{"compound": "elemental silicon-I", "system": "Ta_Si defect, net spin moment: 1 μB for charge 0, 2 μB for charge -1", "method": "DFT-r2SCAN", "remark": "such barriers missed their lab check, and real ones can be far lower", "classical electron-capture energy barrier from the crossing of the configuration-coordinate curves, initial charge 0 [eV]": 0.50, "activation barrier for capture of an electron at charge 0, Marcus model [eV]": 0.47, "Marcus barrier for valence-band hole capture by the -1 charge state [eV]": 2.02}